Simulation summary

SCC-DFTB (tight binding) run on face-centered cubic silver(110), 4.4 Å thick film finished: DOS within ~0.2 eV of EF = 0.423 states/eV per atom
PW91 run on Ti2MoWH2 (Cm), neutral B interstitial, 24-atom cell finished: DOS within ~0.4 eV of EF = 0.535 states/eV per atom